Computed values

- DyNiCuSi2 in P4/nmm, #129: r2SCAN density 7.52 g/cm³, states at Fermi level 0.396 per eV per atom
- SrCoSiH in P4/nmm, #129: r2SCAN density 4.38 g/cm³, cohesive energy 3.88 eV/atom, states at Fermi level 0.277 per eV per atom
- molybdenite (MoS2) in P63/mmc, #194: r2SCAN+rVV10 density 4.90 g/cm³, cohesive energy 5.04 eV/atom; vs lab value: density 5 g/cm³ (C7 type, single crystal, X-ray density), cohesive energy 5.13 eV per atom (heats of formation)
- ReB in P63/mmc, #194: r2SCAN density 15.37 g/cm³, cohesive energy 7.09 eV/atom, states at Fermi level 0.319 per eV per atom
- Y2SnS4 in R-3m: r2SCAN density 3.86 g/cm³, energy above competing phases 124 meV/atom, cohesive energy 5.06 eV/atom
- Nb3Ag in P4/mmm, #123: r2SCAN+rVV10 density 9.05 g/cm³, energy above competing phases 173 meV/atom, cohesive energy 5.70 eV/atom, states at Fermi level 0.81 per eV per atom
- CaAs2O6 in P-31m: r2SCAN density 4.58 g/cm³, energy above competing phases -79 meV/atom, cohesive energy 4.67 eV/atom
- Fr2SiO3 in C2/m, #12: PBEsol density 6.60 g/cm³, energy above competing phases 16 meV/atom
- ZnHf4Se8 in P3m1, #156: r2SCAN+rVV10 density 7.54 g/cm³, energy above competing phases 79 meV/atom, cohesive energy 5.21 eV/atom, states at Fermi level 0.35 per eV per atom
- ordered Cd0.5Zn0.5SiAs0.5P1.5 in P1, #1: r2SCAN density 4.04 g/cm³, cohesive energy 3.42 eV/atom
- Mg2TiO3 in P-3m1, #164: r2SCAN+U density 4.12 g/cm³, energy above competing phases 55 meV/atom
- Hg3TeSe2 in Cc, #9: r2SCAN+rVV10 density 7.97 g/cm³, energy above competing phases 21 meV/atom, cohesive energy 1.89 eV/atom, states at Fermi level 0.01 per eV per atom
- LaBi2 in C2/m, #12: r2SCAN density 9.43 g/cm³, energy above competing phases 11 meV/atom, cohesive energy 3.70 eV/atom, states at Fermi level 0.40 per eV per atom
- LiCa2C6S2 in R3m, #160: PBEsol density 2.34 g/cm³, energy above competing phases 55 meV/atom, states at Fermi level 0.16 per eV per atom
- SrCaAlGeO6 in F-43m, #216: r2SCAN+rVV10 density 5.07 g/cm³, energy above competing phases 93 meV/atom, cohesive energy 5.65 eV/atom, states at Fermi level 0.40 per eV per atom
- Bi2TeS2 in Pnma, #62: r2SCAN density 6.35 g/cm³, energy above competing phases 42 meV/atom, cohesive energy 2.89 eV/atom